MVS predicts that KBaSb in P4/nmm has an onset of the high-absorption region (α ≥ 10/μm) of 2.498 eV, a power reflection coefficient at 589 nm of 23.23 %, a n(589 nm) of 2.846, an extinction coefficient k at 589 nm of 0.193, a n(193 nm) of 1.030 and an extinction coefficient k at 193 nm of 1.071.

DD-r2SCANH predicts that YSeCl in F-43m (at the lattice parameters of LaSeCl) has an onset of the high-absorption region (α ≥ 10/μm) of 4.459 eV, a power reflection coefficient at 589 nm of 15.02 %, a n(589 nm) of 2.265, an extinction coefficient k at 589 nm of 0.000, a n(193 nm) of 2.028 and an extinction coefficient k at 193 nm of 2.018.

mBEEF gives K2TiTeO6 in Fm-3m an onset of the high-absorption region (α ≥ 10/μm) of 3.102 eV, a power reflection coefficient at 589 nm of 17.07 %, a n(589 nm) of 2.408, an extinction coefficient k at 589 nm of 0.001, a n(193 nm) of 1.574 and an extinction coefficient k at 193 nm of 0.476.

MVS gives KCaSb in P4/nmm an onset of the high-absorption region (α ≥ 10/μm) of 2.857 eV, a power reflection coefficient at 589 nm of 20.11 %, a n(589 nm) of 2.626, an extinction coefficient k at 589 nm of 0.000, a n(193 nm) of 0.881 and an extinction coefficient k at 193 nm of 1.236.

TASK gives NaAuF$_{2}$ in P6$_{3}$/mmc (at the lattice parameters of NaAgF$_{2}$) an onset of the high-absorption region (α ≥ 10/μm) of 3.147 eV, a power reflection coefficient at 589 nm of 9.655 %, a n(589 nm) of 1.900, an extinction coefficient k at 589 nm of 0.050, a n(193 nm) of 1.563 and an extinction coefficient k at 193 nm of 0.396.

r2SCAN gives α-AgGaO$_{2}$ in R-3m an onset of the high-absorption region (α ≥ 10/μm) of 3.370 eV, a power reflection coefficient at 589 nm of 18.37 %, a n(589 nm) of 2.500, an extinction coefficient k at 589 nm of 0.000, a n(193 nm) of 1.088 and an extinction coefficient k at 193 nm of 0.934.

GW (G0W0@r2SCAN) predicts that Rb$_{2}$CsIrO$_{6}$ in Fm-3m has an onset of the high-absorption region (α ≥ 10/μm) of 3.041 eV, a power reflection coefficient at 589 nm of 18.50 %, a n(589 nm) of 2.510, an extinction coefficient k at 589 nm of 0.001, a n(193 nm) of 1.534 and an extinction coefficient k at 193 nm of 0.005.

mBJ predicts that BeTe in P4$_{2}$/mnm has an onset of the high-absorption region (α ≥ 10/μm) of 4.148 eV, a power reflection coefficient at 589 nm of 20.79 %, a n(589 nm) of 2.676, an extinction coefficient k at 589 nm of 0.000, a n(193 nm) of 1.843 and an extinction coefficient k at 193 nm of 2.900. In the lab, BeTe (F-43m) shows a refractive index of 2.65 (at 589 nm).

r2SCAN predicts that CaAg$_{2}$Se$_{2}$ in I4/mmm (at the lattice parameters of SrAg$_{2}$Se$_{2}$) has an onset of the high-absorption region (α ≥ 10/μm) of 1.844 eV, a power reflection coefficient at 589 nm of 34.74 %, a n(589 nm) of 3.574, an extinction coefficient k at 589 nm of 0.993, a n(193 nm) of 1.940 and an extinction coefficient k at 193 nm of 1.760.

r2SCAN gives CaBiO$_{2}$I in I4mm (at the lattice parameters of PbBiO$_{2}$I) an onset of the high-absorption region (α ≥ 10/μm) of 3.234 eV, a power reflection coefficient at 589 nm of 17.31 %, a n(589 nm) of 2.425, an extinction coefficient k at 589 nm of 0.000, a n(193 nm) of 2.402 and an extinction coefficient k at 193 nm of 1.734.

SCAN+rVV10 predicts that RbLi2CuSe2 in I4mm has an onset of the high-absorption region (α ≥ 10/μm) of 3.486 eV, a power reflection coefficient at 589 nm of 14.74 %, a n(589 nm) of 2.246, an extinction coefficient k at 589 nm of 0.000, a n(193 nm) of 1.588 and an extinction coefficient k at 193 nm of 1.484.